Simulation summary

monoclinic HfO2 (P21/c), Nb on Hf's site next to Si on Hf's site, charge 0, spin 1/2, about C1 symmetry, nucleus: Hf with 7 O at 2.09 to 2.25 Å, 3.44 Å from the atom with the most spin by DD-PBE0 on HSE06 geometries → site spin magnetisation (Voronoi-cell integration) 0.005 electrons
4H-SiC (P63mc), As on Si's site next to Mg on Si's site, 4H polytype, charge 0, spin 1/2, on the quasi-cubic site of Si and the quasi-cubic site of Si, about C1 symmetry, nucleus: Si with 4 C at 1.85 to 1.89 Å, 1.85 Å from the atom with the most spin, the higher in isotropic coupling's size of 2 such by r²SCAN on HSE06 geometries → site spin magnetisation (Voronoi-cell integration) -0.001 electrons